Simulation summary

compound & symmetry & case & theory & remark & isotropic ²⁹Si hyperfine parameter A_iso [MHz] & ²⁹Si anisotropic hyperfine parameter b (with A∥ = a + 2b) [MHz] \\
\hline
diamond cubic silicon & - & interstitial Ti, charge +1, spin 3/2, about Td symmetry, nucleus: Si with 4 Si at 2.36 Å, 8.06 Å from the atom with the most spin, mean of 24 alike & r2SCAN on HSE06 geometries & the isotropic part lacks core polarization & -1.49 & -0.05 \\
3C-silicon carbide & F-43m & Si vacancy, 3C polytype, charge -1, spin 3/2, about Td symmetry, nucleus: Si with 4 C at 1.88 to 1.89 Å, 3.58 Å from the atom with the most spin, mean of 6 alike & DD-PBE0 on HSE06 geometries & the isotropic part lacks core polarization & 0.45 & -0.12 \\
low quartz (silica) & - & S substitutional on O, charge +1, spin 1/2, about C1 symmetry, nucleus: Si with 3 O at 1.58 to 1.59 Å and 1 S at 2.17 Å, 2.17 Å from the atom with the most spin, mean of 2 alike & hybrid DFT (HSE06) & the isotropic part lacks core polarization & 20.3 & 0.49 \\